DFT results

Compound & Symmetry & System & Method & Remark & Net moment [μB per atom] & experimental value \\
\hline
PuNi5 & P6/mmm & +0.5% biaxial strain in the (0001) plane & HSE & - & 1.00 & - \\
rhombohedral Sc4RhCo2Hg & R-3m & - & GGA-PBEsol & - & 0.06 & - \\
trigonal RbFeGaF6 & P312 & [0001]–[1-100] shear strain: +2.4% & HSE & - & 0.44 & - \\
Y2MnAl4Ge2 & I4/mmm & - & GGA-PBEsol & - & 0.11 & - \\
trigonal NbZrVS6 & P3m1 & - & GGA-PBEsol & - & 0.12 & - \\
LaNiO6Br & P312 & - & LDA+U & not the ground state & 0.22 & - \\
α-ferric oxide & - & at p = 2.5 GPa & HSE12s & doubtful: the result may owe much to the strain of another method's geometry & 0.40 & Fe2O3 (α (hematite), R-3c) at ambient pressure: saturation moment per atom = 0.002 μB (in a saturating field, along perpendicular to [111], weak ferromagnetic moment of canted antiferromagnet) \\
orthorhombic Na2NiCrF7 & Imma & -1.5% equibiaxial strain in (001) & PBE0 & - & 0.45 & - \\
rhombohedral Mg2Mn2S3Te & R3m & at the lattice parameters of Mg2Hg2S3Te & r²SCAN & - & 1.25 & - \\
cubic Ba2RuCdO6 & Fm-3m & - & HSE & - & 0.20 & - \\
orthorhombic WCrNi6 & Pmm2 & - & HSE & - & 0.00 & - \\
trigonal RbCoBiCl6 & P312 & (10-11)-layered antiferromagnetic order & r²SCAN & - & 0.00 & - \\